Simulation summary

| crystal | space group | case | method | remark | result |
|---|---|---|---|---|---|
| amorphous oxide of In and Zn in the atomic ratio 1:2 | - | hydroxyl's O at interstitial H (charge +1) | LAK on r2SCAN geometries | such values missed their lab check; a learned potential made the glass; some sites aren't minima in HSE06; some sites include a lasting rearrangement of the glass | mean magnitude of the ¹⁷O quadrupolar coupling constant C_Q over the 9 sites coordinated by 1 In and 2 Zn 5.66 MHz; average of abs(C_Q) for oxygen-17 over the 6 sites where it is bound to 3 Zn 4.51 MHz |
| Ta(OH)Cl4···H2O precursor complex on the gas-phase protolysis pathway to Ta(OH)2Cl3 + HCl | - | S = 0 | ωB97M-V//ωB97X-D3(BJ) | not checked against measurements | ΔH_298 with respect to the isolated reactants -78.8 kJ mol⁻¹ |
| otherwise H-covered Si(110) | - | band of the symmetric Sn-H stretch of SnH3 bonded to Si (one mode per cell) at the reacting site after the step SnH4(g) → SnH3* + H* (at two bonded surface atoms (bare Si and bare Si)), 1.3 nm² cell | DFT (PBEsol) | the product may have lower forms | ν̃_harm 1843 cm⁻¹ |
| monoclinic ZrO2 | P21/c | Os on Zr's site, charge -1, spin 1/2, about C1 symmetry, nucleus: O with 1 Os at 2.02 Å and 2 Zr at 2.04 to 2.09 Å, 2.02 Å from the atom with the most spin | r2SCAN on HSE06 geometries | in a test radical the isotropic part was over 25% off the all-electron value | isotropic ¹⁷O hyperfine constant A_iso -4.10 MHz; uniaxial hyperfine constant b of the oxygen-17 nucleus (A∥ = a + 2b) -5.16 MHz |